BN (boron nitride) in F-43m, oxygen incorporated on the nitrogen sublattice adjacent to a vacant boron site, charge 0, spin 1, about C3v symmetry, nucleus: B with 4 N at 1.51 to 1.58 Å, 1.51 Å from the atom with the most spin, mean of 3 alike
functional: HSE06
remark: in a test radical the isotropic part was over 25% off the all-electron value
isotropic hyperfine parameter a for ¹¹B: -8.41 MHz
b(¹¹B) (A∥ = a + 2b): 1.14 MHz